We ran r2SCAN on orthorhombic ZrNiSi3 in Cmmm and found that its D(E) averaged from about 0.2 eV below to about 0.2 eV above E_F is 0.199 states/eV per atom.
When trigonal Hf2ZrSe3Te3 in P3m1 is calculated with r²SCAN+rVV10, the D(E) averaged from about 0.2 eV below to about 0.2 eV above E_F is 0.166 states/eV per atom.
When monoclinic ZrW2NbC4 in C2/m (+0.8% equibiaxial strain in (001)) is calculated with mBEEF, the D(E) averaged from about 0.2 eV below to about 0.2 eV above E_F is 0.258 states/eV per atom.
When trigonal Si4GeSn3 in P3m1 is calculated with PBEsol, the D(E) averaged from about 0.2 eV below to about 0.2 eV above E_F is 0.031 states/eV per atom.